Formula; Space group; Case; Functional; ΔH with respect to the anatase phase [meV/atom]
rutile vanadium dioxide; #136; under 3 GPa; CHGNet 0.3.0 (machine-learned potential); -32.21